Computed values

CdGeO3 (11-20) (space group R-3c), 5.3 Å thick film by PBEsol → calculated band gap 1.28 eV
MoSSe (space group P-6m2), Cl replacing Se (site 1 of 2), substituted fraction x = 1/12 by PBE+D3(BJ) → substitution energy 0.76 eV
Ti2GeSi3 (100) (space group C2), 6.3 Å thick film by RPBE → density of states within about 0.2 eV of the Fermi level 0.632 states/eV per atom
MoRuGe2 (space group P21) by PET-OMat-S (machine-learned potential) → formation energy -0.16 eV per atom